r2SCAN predicts that Ba4O3F (Pm-3m) has a volume of 21.1 Å³ per atom.
r2SCAN gives MnNdB4 (Pbam) a volume of 10.5 Å³ per atom.
r2SCAN+rVV10 predicts that C35H24N2O14Rh2 (P-1) has a volume of 10.9 Å³ per atom.
r2SCAN predicts that In4Sr7Ba3 (C2/m) has a volume of 44.2 Å³ per atom.
r2SCAN+rVV10 predicts that C34H28S2 (P-1) has a volume of 9.6 Å³ per atom.
r2SCAN gives WBa3O6 (P21/c) a volume of 17.0 Å³ per atom.
r2SCAN+rVV10 gives TmTb2K3Se6 (C2/m) a volume of 28.3 Å³ per atom.
r2SCAN+rVV10 gives PbNa3K3Cl8 (R-3m) a volume of 27.7 Å³ per atom.
r2SCAN gives CdCs4Ge2O7 (P-1) a volume of 22.9 Å³ per atom.
r2SCAN+U+rVV10 gives MnHBr4 (P-1) a volume of 25.2 Å³ per atom.
r2SCAN gives GaHfPd2 (P63/mmc) a volume of 16.8 Å³ per atom.
r2SCAN gives Y3CaSe4 (Cmmm) a volume of 24.2 Å³ per atom.
r2SCAN+U predicts that MnPbLiO4 (Imma) has a volume of 12.4 Å³ per atom.
r2SCAN gives Al2ErGe2 (P-3m1) a volume of 20.3 Å³ per atom.
r2SCAN+rVV10 predicts that NbHgCsCl6 (P312) has a volume of 35.4 Å³ per atom.
r2SCAN predicts that CoFeNb6 (Pm-3) has a volume of 16.5 Å³ per atom.
r2SCAN predicts that ZnPd3Sr2Ge4 (P-4m2) has a volume of 19.8 Å³ per atom.
r2SCAN predicts that IrCoSc2 (Fm-3m) has a volume of 16.1 Å³ per atom.
r2SCAN+U gives PuLi2Cs2O4 (C2/m) a volume of 16.6 Å³ per atom.
r2SCAN+rVV10 gives NbSe3 (P21/m) a volume of 21.4 Å³ per atom.
r2SCAN predicts that Cr2LuSi2 (I4/mmm) has a volume of 16.2 Å³ per atom.
r2SCAN+rVV10 gives K3RhCl6 (P21/c) a volume of 25.6 Å³ per atom.
r2SCAN gives Sn3InPd12 (P4/mmm) a volume of 16.0 Å³ per atom.
r2SCAN predicts that Ga3Os (P42/mnm) has a volume of 17.8 Å³ per atom.